1. amorphous InZnO_x (In/Zn = 1/5), O atom (bonded to 1 In and 2 Zn; 3.80 Å from the defect) at interstitial H (charge +1; as a hydroxyl; nearest metals Zn at 2.4 Å, Zn at 2.5 Å, Zn at 2.6 Å, Zn at 2.6 Å and Zn at 2.7 Å): LAK on r2SCAN geometries (remark: such values missed their lab check; a learned potential made the glass; includes a lasting rearrangement of the glass) quadrupole coupling C_Q of ¹⁷O 3.28 MHz
2. amorphous In-Ga-Zn-O (In:Ga:Zn = 2:1:1), O atom (bonded to 1 In and 2 Ga; 3.36 Å from the defect) at an O vacancy holding one H (charge -1; as H on metal; the missing O was bonded to 1 In and 2 Ga; nearest metals Ga at 1.8 Å, In at 2.1 Å, Ga at 2.7 Å, In at 3.2 Å and Zn at 3.3 Å): HSE06 on r2SCAN geometries (remark: such values missed their lab check; a learned potential made the glass; it may ionize in a larger cell; metals trap two of the electrons, and in HSE06 such forms are almost never as stable as charge +1; includes a lasting rearrangement of the glass) quadrupole coupling C_Q of ¹⁷O 5.07 MHz
3. amorphous InGaZnO4 (cooled at 270 K/ps), O atom (bonded to 2 In and 1 Zn; to 2 In and 2 Zn without the defect; 3.79 Å from the defect) at an O vacancy (charge 0; the missing O was bonded to 1 In, 1 Ga and 2 Zn; nearest metals Zn at 1.7 Å, Zn at 1.7 Å, Ga at 1.7 Å, In at 2.4 Å and In at 3.4 Å): HSE06 on r2SCAN geometries (remark: such values missed their lab check; a learned potential made the glass; includes a lasting rearrangement of the glass) quadrupole coupling C_Q of ¹⁷O 5.32 MHz
4. amorphous InGaO_x (In/Ga = 3/1), O atom (bonded to 1 In and 2 Ga at 1.84 to 2.16 Å), quenched structure 2, no defects: r2SCAN (remark: such values missed their lab check; a learned potential made the glass) quadrupole coupling C_Q of ¹⁷O 5.33 MHz, field-gradient asymmetry η 0.57